r2SCAN run on Ni3Ru2Al6 (I4/mmm, tetragonal) finished: magnetic moment = 0.00 Bohr magnetons per atom
r2SCAN+rVV10 run on Ba3Pb2O3 (Cmcm) finished: magnetic moment = 0.00 Bohr magnetons per atom
PBEsol run on cubic KTaO3 finished: magnetic moment = 0.00 Bohr magnetons per atom
optB86b-vdW run on AsTe2 (P-3m1, trigonal) finished: magnetic moment = 0.00 Bohr magnetons per atom
r2SCAN run on MgInGaF6 (Pnma, orthorhombic) finished: magnetic moment = 0.00 Bohr magnetons per atom
r2SCAN run on MgNi (Fd-3m, cubic) (remark: the magnetic order is undecided) finished: magnetic moment = 0.00 Bohr magnetons per atom
r2SCAN run on Tl2UO4 (Cmce) finished: magnetic moment = 0.00 Bohr magnetons per atom
r2SCAN run on KBa5BiZn3Ge5O21 (P2, monoclinic) finished: magnetic moment = 0.00 Bohr magnetons per atom